B3As2Sb [#119], substitutional Ge on the As site (Ge_As), 1 in 10
functional: r²SCAN
calculated max. energy gap near E_F: 0.945 eV
calculated E_LUMO − E_HOMO: 0.000 eV